Calculated properties

We ran r2SCAN on intermetallic SrMgPd2Ga2 (P-3m1, No. 164) and found that its real relative permittivity (n² − k²) at 633 nm is -6.1 and its absorptive part ε_2 of the complex permittivity for 633 nm light is 15.

When RhPd5 (Cmmm) is calculated with r2SCAN, the width of the hyperbolic region is 0.00 eV and the ⟨ε_2^inter⟩ (800–2500 nm) is 57.

When Y5GeBi4 (I4/m, No. 87) is calculated with r2SCAN+rVV10, the bulk modulus B is 62 GPa.

We ran r2SCAN shifted to the HSE06 gap with spin–orbit coupling on AgIn2Te3At (Cm, No. 8) and found that its refractive index n along [010] at λ = 589 nm is 3.16, its refractive index at 41° from [001] at a wavelength of 589 nm is 3.41 and its refractive index at 589 nm for light polarized at 31° to a is 3.60.